DFT results

cubic SrVO$_3$ [Pm$\bar{3}$m]
functional: r2SCAN
density: 5.47 g/cm^3
decomposition energy ΔE$_d$ (compound minus competing phases): -16 meV atom⁻¹
crystal binding energy relative to isolated atoms: 6.04 eV atom⁻¹
density of states at the Fermi level: 0.27 per eV per atom

tetragonal Zn$_2$In$_2$N$_3$F [P$\bar{4}$m2]
functional: r²SCAN+rVV10
density: 6.25 g/cm^3
decomposition energy ΔE$_d$ (compound minus competing phases): 18 meV atom⁻¹
crystal binding energy relative to isolated atoms: 3.56 eV atom⁻¹

YScIn2Sn4 [I4/mmm]
functional: r²SCAN+rVV10
density: 7.16 g/cm^3
decomposition energy ΔE$_d$ (compound minus competing phases): 59 meV atom⁻¹
crystal binding energy relative to isolated atoms: 3.87 eV atom⁻¹
density of states at the Fermi level: 0.45 per eV per atom

rhombohedral Pt$_3$Te$_2$ [R$\bar{3}$m]
functional: vdW-DF-cx
density: 12.99 g/cm^3
decomposition energy ΔE$_d$ (compound minus competing phases): 105 meV atom⁻¹
density of states at the Fermi level: 0.53 per eV per atom

trigonal CaMgZnN$_2$ [P$\bar{3}$m1]
functional: r2SCAN
density: 4.14 g/cm^3
decomposition energy ΔE$_d$ (compound minus competing phases): 19 meV atom⁻¹
crystal binding energy relative to isolated atoms: 3.73 eV atom⁻¹

hexagonal Sc$_2$OS [P6$_3$/mmc]
functional: r2SCAN
density: 4.04 g/cm^3
decomposition energy ΔE$_d$ (compound minus competing phases): 139 meV atom⁻¹
crystal binding energy relative to isolated atoms: 5.99 eV atom⁻¹
density of states at the Fermi level: 0.13 per eV per atom

rhombohedral AgHg$_3$SbO$_6$ [R$\bar{3}$c]
functional: r2SCAN
density: 9.07 g/cm^3
decomposition energy ΔE$_d$ (compound minus competing phases): 16 meV atom⁻¹
crystal binding energy relative to isolated atoms: 2.91 eV atom⁻¹

monoclinic vanadium pentoxide [C2]
functional: r2SCAN
density: 3.72 g/cm^3
decomposition energy ΔE$_d$ (compound minus competing phases): 58 meV atom⁻¹
crystal binding energy relative to isolated atoms: 5.78 eV atom⁻¹
experimental value: V2O5 (Pmmn): density = 3.35 g/cm³ (298 K), cohesive energy = 5.6292 eV per atom (0 K)

orthorhombic gallium monoxide [Pnnm]
functional: r²SCAN+rVV10
density: 4.77 g/cm^3
decomposition energy ΔE$_d$ (compound minus competing phases): 39 meV atom⁻¹
crystal binding energy relative to isolated atoms: 4.69 eV atom⁻¹

hexagonal BaIn$_2$P$_2$ [P6$_3$/mmc]
functional: r2SCAN
density: 5.06 g/cm^3
decomposition energy ΔE$_d$ (compound minus competing phases): -14 meV atom⁻¹
crystal binding energy relative to isolated atoms: 3.49 eV atom⁻¹

cubic Na$_2$Sn$_2$O$_3$ [I2$_1$3]
functional: r2SCAN
density: 4.76 g/cm^3
decomposition energy ΔE$_d$ (compound minus competing phases): 131 meV atom⁻¹
crystal binding energy relative to isolated atoms: 3.97 eV atom⁻¹

orthorhombic TaCO$_4$ [Cmmm]
functional: r²SCAN+D4
density: 4.69 g/cm^3
decomposition energy ΔE$_d$ (compound minus competing phases): 70 meV atom⁻¹